{"compound": "Si2GeSn", "space_group": "P3m1", "system": "As substituting for Ge (next to 1 Si and 3 Sn), 1 in 8", "method": "PET-MAD-S 1.6 (machine-learned potential)", "substitution energy [eV]": -0.15}
{"compound": "Al1 As3 In1 Sc1", "space_group": "P3m1", "system": "carbon atom occupying an arsenic lattice site (C_As) (next to 3 In and 3 Sc), 8.33% C", "method": "PBEsol", "unit-cell edge length a [Å]": 3.802, "c-axis length [Å]": 9.368, "average bond length at the dopant site (6 nearest neighbors) [Å]": 2.386, "volume change per atom [%]": -3.564}
{"compound": "rutile GeO2", "space_group": "P42/mnm", "system": "(101) surface, 9.7 Å film", "method": "r2SCAN", "surface energy [J m-2]": 1.76}
{"compound": "Al1 N7 Sc4 Y2", "space_group": "C2/m", "method": "PBE", "ΔH_mix relative to Y3Sc4N7 (C2/m) and Al3Sc4N7 (C2/m) [meV atom⁻¹]": 59.16}